Computed values

Task: estimate the LAK on r2SCAN geometries result for an O atom (bonded to 2 In and 1 Ga; 3.38 Å from the defect) at an O vacancy holding one H (charge +1; as H on metal; the missing O was bonded to 1 In and 3 Zn; nearest metals Zn at 1.9 Å, Zn at 2.3 Å, In at 2.6 Å, Zn at 2.9 Å and Ga at 3.2 Å) in a-InGaZnO4 (cooling rate 270 K/ps) (remark: such values missed their lab check; a learned potential made the glass; includes a lasting rearrangement of the glass).
Answer: electric quadrupole coupling constant C_Q of the O-17 nucleus 1.99 MHz

Q: What does r2SCAN meta-GGA give for an O atom (bonded to 1 In, 1 Ga and 2 Zn at 1.87 to 2.31 Å) in amorphous mixed oxide of indium, gallium and zinc in the atomic proportions 4:2:3 (defect-free quenched configuration #4) (remark: such values missed their lab check; a learned potential made the glass)?
A: The electric quadrupole coupling constant C_Q of the O-17 nucleus is 2.92 MHz and the quadrupolar asymmetry parameter ηQ is 0.09.